CaLa2Te3 (P-3m1), (10-10) surface, 11.7 Å film by HSE06 -> density of states within about 0.2 eV of the Fermi level 0.626 states/eV per atom
A15 molybdenum, (001)-oriented surface, 10.6 Å film by r2SCAN -> surface energy 3.0 J/m² [measured: Mo (Im-3m): mean surface energy = 1.96 J/m² (solid-vapor, at the melting point)]
SrCuNiP2 (I-4m2, #119), (100)-oriented surface, 12.0 Å film by LDA -> work function 3.7 eV
Ba3Ag2Sn2, (001) surface slab, about 8 Å thick (on the ordered crystal's own axes) by rev-vdW-DF2 -> work function 2.9 eV
RbHgTlCl6 (P312), (11-20) surface, 13.6 Å film by HSE06 -> electron affinity 4.7 eV
dicalcium nitride (Ca2N) (R-3m, #166), P_{N} defect, 1 in 16 by LDA -> density of states within about 0.4 eV of the Fermi level 0.330 states/eV per atom
Mg2NbPd3 (P4/mmm, #123), (110)-oriented surface, 6.2 Å film by r²SCAN+D3(BJ)-ATM -> surface energy 1.8 J/m²
Sc8Te (P-62m, #189), (10-10)-oriented surface, 14.5 Å film by LDA (remark: doubtful: it includes the strain energy of another functional's geometry) -> surface energy 1.6 J/m²